clean InN(10-10), reaction SiH4(g) → SiH3* + H* (dissociative adsorption; SiH3 goes to the N atom and H to the In atom) at two bonded surface atoms (bare In and bare N), 1.61 nm² cell by r2SCAN+rVV10 → product-state bond length of the newly formed Si–N bond 1.72 Å, product-state bond length of the newly formed H–In bond 1.73 Å
H-Si(110) surface with each top Si atom singly terminated, etch step (*Si)(*SiH)2SiH + NH3(g) → (*Si)(*SiH)SiH(NH2) + *SiH2 (NH3 breaking the Si-Si chain bond), simulation box with 1.25 nm² in-plane area by r2SCAN+rVV10 → r(Si–N) (newly formed bond, product) 1.72 Å, r(Si–H) (newly formed bond, product) 1.49 Å
amorphous Si3N4 with 4.3 NH2 and 4.3 NH per 100 Å² of surface, reaction N-H* + SiMe3(OMe) → N-SiMe3* + MeOH (SiMe3(OMe) = methoxytrimethylsilane), 1.16 nm² of surface per supercell by r2SCAN+rVV10 (remark: its edge-sharing tetrahedra may be unusually reactive; one patch of a glass that a learned potential made; the slab has a lower form) → bond distance of the new Si-N bond in the final state 1.74 Å
α-cristobalite SiO2(101) slab bearing 4.9 NH2 groups per square nanometer of surface, reaction N-H* + Si2Cl6 → N-Si(SiCl3)Cl2* + HCl (first ligand exchange; SiCl3 = trichlorosilyl), slab model with a 1.63 nm² lateral cell by r2SCAN+rVV10 (remark: the surface is metastable, as it has a lower form) → product-state bond length of the newly formed Si–N bond 1.68 Å
4H-SiC(0001) surface with one OH group bonded to each topmost Si, reaction OH* + aniline → NHPh* + H2O, 0.98 nm² of surface per supercell by r2SCAN+rVV10 (remark: on the hexagonally stacked one of this polytype's two terraces) → bond distance of the new Si-N bond in the final state 1.75 Å
clean (11-20) surface of AlN, reaction SiH4(g) → SiH3* + H* (dissociative adsorption; SiH3 goes to the N atom and H to the Al atom) at two bonded surface atoms (bare Al and bare N), slab model with a 1.07 nm² lateral cell by r2SCAN+rVV10 → product-state bond length of the newly formed Si–N bond 1.71 Å, product-state bond length of the newly formed H–Al bond 1.59 Å
H-terminated GaN(0001)-(2×2) with N adatoms, reaction SiH4(g) + H* → SiH3* + H2(g) (exchange with a surface group; the molecule's Si atom gives one of its own H atoms to the leaving group, and takes the surface's) at a surface N adatom, slab model with a 1.05 nm² lateral cell by r2SCAN+rVV10 → product-state bond length of the newly formed Si–N bond 1.73 Å, product-state bond length of the newly formed Si–H bond 1.49 Å
amorphous Si2N2O surface terminated with 1.7 NH2, 3.4 OH and 3.4 NH groups per nm², reaction N-H* + SiHCl3 → N-SiHCl2* + HCl, 1.18 nm² of surface per supercell by r2SCAN+rVV10 (remark: its edge-sharing tetrahedra may be unusually reactive; one patch of a glass that a learned potential made; the product isn't quite the equation's; the slab has a lower form) → bond distance of the new Si-N bond in the final state 1.69 Å